Calculated properties

crystal & space group & method & lattice vibrational free energy at 50 K [meV atom⁻¹] & lattice vibrational free energy at 100 K [meV atom⁻¹] & lattice vibrational free energy at 200 K [meV atom⁻¹] & lattice vibrational free energy at 298 K [meV atom⁻¹] & lattice vibrational free energy at 600 K [meV atom⁻¹] & lattice vibrational free energy at 1000 K [meV atom⁻¹] \\
\hline
BaLaAuSe$_{2}$S & Cmcm, no. 63 & r2SCAN+rVV10 & 21 & 13 & -15 & -55 & -221 & -502 \\
Bi$_{2}$MgPdO$_{6}$ & P2$_{1}$/c, no. 14 & r2SCAN & 58 & 56 & 45 & 26 & -70 & -253 \\
Ca2GaNbO6 & P21/c & r2SCAN & 64 & 63 & 55 & 39 & -46 & -215 \\
BaLaCrO$_{4}$ & I4mm, no. 107 & r2SCAN+U & 54 & 52 & 40 & 20 & -80 & -270 \\
AgVOF$_{4}$ & P2$_{1}$/c, no. 14 & r2SCAN & 55 & 51 & 35 & 11 & -102 & -307 \\
XeF$_{4}$ (xenon(IV) fluoride) & P2$_{1}$/c, no. 14 & r2SCAN+rVV10 & 44 & 40 & 21 & -7 & -132 & -356 \\
MgGa2I8 & C2/m & r2SCAN+rVV10 & 17 & 7 & -27 & -72 & -256 & -559 \\
CaAg$_{2}$GaF$_{8}$ & P2/m, no. 10 & r2SCAN & 43 & 39 & 23 & -3 & -122 & -338 \\
BaHfSe3 & P-1 & r2SCAN+rVV10 & 19 & 11 & -18 & -60 & -230 & -517 \\
antifluorite dipotassium monosulfide & - & r2SCAN+rVV10 & 24 & 18 & -5 & -40 & -191 & -451 \\
Ca$_{2}$MgSe$_{3}$ & Immm, no. 71 & r2SCAN & 28 & 24 & 4 & -28 & -167 & -411 \\
SrAg2 & Imma & r2SCAN & 15 & 7 & -25 & -69 & -247 & -545 \\
CrB-type strontium monogermanide & - & r2SCAN & 21 & 16 & -9 & -45 & -202 & -469 \\
Sr$_{2}$PdF$_{6}$ & Cmce, no. 64 & r2SCAN & 43 & 41 & 27 & 3 & -111 & -320 \\
UO$_{2}$(O$_{2}$)·4H$_{2}$O & C2/c, no. 15 & r2SCAN+rVV10 & 184 & 182 & 175 & 163 & 101 & -24 \\
CrB$_{4}$ (chromium tetraboride) & Pnnm, no. 58 & r2SCAN & 109 & 108 & 107 & 101 & 56 & -54 \\
Y$_{2}$WO$_{6}$ (yttrium oxytungstate) & P2$_{1}$2$_{1}$2$_{1}$, no. 19 & r2SCAN & 67 & 65 & 56 & 39 & -48 & -219 \\
CdZnSe$_{2}$ & I$\bar{4}$2d, no. 122 & r2SCAN+rVV10 & 25 & 19 & -6 & -41 & -194 & -457 \\
Ba$_{2}$ZnSb$_{2}$ & Ibam, no. 72 & r2SCAN+rVV10 & 16 & 9 & -22 & -65 & -240 & -532 \\
BaSrF4 & I41/amd & r2SCAN & 36 & 34 & 18 & -8 & -129 & -350 \\
La$_{4}$N$_{2}$Se$_{3}$ & C2/c, no. 15 & r2SCAN+rVV10 & 34 & 29 & 9 & -21 & -157 & -396 \\
CeMgNi$_{4}$ & F$\bar{4}$3m, no. 216 & r2SCAN & 32 & 29 & 11 & -17 & -146 & -377 \\
Cs$_{2}$SrPuO$_{6}$ & Fm$\bar{3}$m, no. 225 & r2SCAN & 45 & 41 & 24 & -3 & -124 & -342 \\
Ba$_{2}$HfZrO$_{6}$ & Fm$\bar{3}$m, no. 225 & r2SCAN & 52 & 49 & 36 & 13 & -94 & -293 \\